DFT results

At the DFT (PBEsol) level, Ti3Co4Ge4 [Immm] shows a heat of formation of -0.6 eV per atom.

At the WC level, Sc4TiN4 [I4/m] (remark: doubtful: it includes the strain energy of another functional's geometry) shows a heat of formation of -2.1 eV per atom.

According to rVV10, NbTi2Te5Se [Cm] has a heat of formation of -0.6 eV per atom.

At the DFT (PBEsol) level, Ca2MnFe3C4 [C2] shows a heat of formation of -0.2 eV per atom.

According to MS-PBEl, La2SeF2Cl2 [R-3m] (remark: doubtful: it includes the strain energy of another functional's geometry) has a heat of formation of -3.0 eV per atom.

According to PET-OMat-S (machine-learned potential), CoAl [P3m1] has a heat of formation of -0.1 eV per atom. Measurements on CoAl (Pm-3m) find a formation enthalpy of -26.4 kcal/mol (298 K).

According to rMS-RPBEl, a two-dimensional crystal of ScHfTe4 [P2/m] (thickness 1 layer) (remark: doubtful: it includes the strain energy of another functional's geometry) has a heat of formation of -0.9 eV per atom.

At the r²SCAN+rVV10 level, Pt3TeSe5 [R3] (remark: doubtful: it includes the strain energy of another functional's geometry) shows a heat of formation of -0.4 eV per atom.

According to r2SCAN meta-GGA, TiPtNiZn [I-4m2] has a heat of formation of -0.7 eV per atom.

At the r2SCAN meta-GGA level, MgZnS2 [Cm] shows a heat of formation of -1.3 eV per atom.

According to HSE06 hybrid DFT, YAuBi2 [P4/nmm] (remark: doubtful: it includes the strain energy of another functional's geometry) has a heat of formation of -0.6 eV per atom.

At the r2SCAN meta-GGA level, Mg5S3Se2 [Immm] shows a heat of formation of -1.6 eV per atom.

At the r2SCAN meta-GGA level, YSnSbO6 [P-31m] shows a heat of formation of -2.4 eV per atom.

According to r²SCAN+rVV10, Y2ZnSn [P21/m] has a heat of formation of -0.7 eV per atom.

According to DFT-LDA, LaPdGaAl [R3m] (remark: doubtful: it includes the strain energy of another functional's geometry) has a heat of formation of -0.7 eV per atom.

According to DFT (PBEsol), Ca4Ag3AuPb8 [I-42m] has a heat of formation of -0.3 eV per atom.

At the DFT (PBEsol) level, BaPb7Si4O16 [Pm] shows a heat of formation of -2.1 eV per atom.

At the PET-MAD-S 1.6 (machine-learned potential) level, Sc3AsSe [P21/m] shows a heat of formation of -1.3 eV per atom.

According to MACE-MPA-0 (machine-learned potential), RuCoNi2 [P-6m2] has a heat of formation of 0.1 eV per atom.

At the PET-MAD-S 1.6 (machine-learned potential) level, V7WMo4Pd4 [I4mm] shows a heat of formation of -0.2 eV per atom.

At the DFT-LDA level, YScO3 [Pnma] (remark: doubtful: it includes the strain energy of another functional's geometry) shows a heat of formation of -4.0 eV per atom.

At the HSE06 hybrid DFT level, SrYAu2Al2 [Pmn21] (remark: doubtful: it includes the strain energy of another functional's geometry) shows a heat of formation of -0.7 eV per atom.

According to r2SCAN meta-GGA, Ca8Zn6CdIn [Cmmm] has a heat of formation of -0.3 eV per atom.

According to WC, Mg7In2Ga2 [C2/m] (remark: doubtful: it includes the strain energy of another functional's geometry) has a heat of formation of -0.1 eV per atom.